First-principles data

With DFT-PBE, we obtain for ordered Sn<sub>0.2</sub>Si<sub>0.8</sub> [Cm, #8] (-1% biaxial strain in the (010) plane) an a of 13.22 Å, a length of lattice vector b of 4.046 Å, a lattice parameter c of 9.756 Å, a density ρ of 3.375 g/cm³, a mean NN distance of 2.394 Å and a shortest Sn–X distance (X in the first shell) of 2.556 Å.
Calculations on ordered NiSi<sub>0.25</sub>Ge<sub>0.75</sub> [Pm, #6] with DFT-PBE yield an a of 5.356 Å, a length of lattice vector b of 3.442 Å, a lattice parameter c of 5.801 Å, a density ρ of 7.466 g/cm³, a mean NN distance of 2.338 Å and a β (conventional cell) of 90.00 degrees.
With DFT-PBEsol, we obtain for TiWO<sub>5</sub> [Pm, #6] (-2.4% uniaxial strain along [001]) an a of 6.167 Å, a length of lattice vector b of 3.709 Å, a lattice parameter c of 7.159 Å, a density ρ of 6.328 g/cm³, a mean NN distance of 1.862 Å and a shortest W–X distance (X in the first shell) of 1.777 Å.
With PBE+D3(BJ), we obtain for TiW<sub>2</sub>NbS<sub>8</sub> [P3m1, #156] (+2% biaxial strain in the (0001) plane) an a of 3.286 Å, a lattice parameter c of 23.71 Å, a density ρ of 5.729 g/cm³, a mean NN distance of 2.438 Å, a shortest S–X distance (X in the first shell) of 2.416 Å and a distance from S to its farthest first-shell neighbor of 2.466 Å.
Calculations on Cd<sub>3</sub>F<sub>2</sub>Br<sub>4</sub> [I4/mmm, #139] with DFT-PBE yield an a of 8.111 Å, a lattice parameter c of 8.637 Å, a density ρ of 4.061 g/cm³, a mean NN distance of 2.454 Å, a shortest Cd–X distance (X in the first shell) of 2.159 Å and a distance from Cd to its farthest first-shell neighbor of 2.690 Å.
With PBE+U, we obtain for Cs<sub>2</sub>V<sub>2</sub>O<sub>5</sub>F<sub>2</sub> [C2/c, #15] an a of 14.64 Å, a length of lattice vector b of 8.391 Å, a lattice parameter c of 8.182 Å and a β (conventional cell) of 91.00 degrees.
With DFT-PBEsol, we obtain for In<sub>2</sub>GaAlSb<sub>4</sub> [R3m, #160] (+1% biaxial strain in the (0001) plane) an a of 4.525 Å, a lattice parameter c of 43.59 Å, a density ρ of 5.242 g/cm³, a mean NN distance of 2.710 Å, a shortest In–X distance (X in the first shell) of 2.794 Å and a distance from In to its farthest first-shell neighbor of 2.826 Å.
Calculations on Cs<sub>3</sub>MnFe<sub>2</sub>F<sub>9</sub> [P6<sub>3</sub>/mmc, #194] with PBE+U yield an a of 6.310 Å and a lattice parameter c of 15.01 Å.